Q: What does r2SCAN meta-GGA give for Ba2ZnGeSi2 (space group Fmmm)?
A: The mean atomic volume is 26 Å³ per atom.

Task: estimate the G0W0@HSE06 with spin-orbit coupling result for monoclinic Sn5Se6 (space group C2/m, monoclinic).
Answer: E_inv (G0W0, negative for inverted bands) 0.12 eV and G0W0 class margin 0.12 eV